DFT results

With PBEsol, we obtain for the (100) surface plane of BaRuRhP2 [I-4m2, tetragonal] (4.0 Å thick layer) (remark: doubtful) a density of states within about 0.2 eV of the Fermi level of 0.661 states/eV per atom.
Calculations on Na2CdSiSe2S2 [C2, monoclinic] with r²SCAN+D3(BJ) yield a theoretical band gap of 2.65 eV.
With HSE06+D3(BJ), we obtain for a vanadium substitutional on Hf in ordered Hf0.5Zr0.25Ti0.25Se2 [P2/m, monoclinic] (1 in every 6 substituted) (remark: doubtful: the moment doesn't fit the electron count, so bands are partly filled on this k-mesh) a theoretical widest gap near the Fermi level of 0.554 eV, a theoretical gap between filled and empty levels of 0.000 eV, a net spin moment of the cell of 2 μB and a largest spin moment on one atom of 1.872 μB.
Calculations on the (100) surface plane of HfTiNiSi2 [I-4m2, tetragonal] (9.5 Å thick layer) with GAM (remark: doubtful: it includes the strain energy of another functional's geometry) yield a surface energy of 1.92 J/m2.